r²SCAN predicts that Li5Ba3Ag2 (P4/mbm) has a density of 3.50 g cm⁻³ and a cohesive energy of 2.07 eV/atom.
r²SCAN predicts that Sc3PdCu8 (P3m1) has a density of 7.35 g cm⁻³, an energy above the convex hull of competing phases of 22 meV/atom, a cohesive energy of 4.24 eV/atom and a density of states at the Fermi level of 0.62 per eV per atom.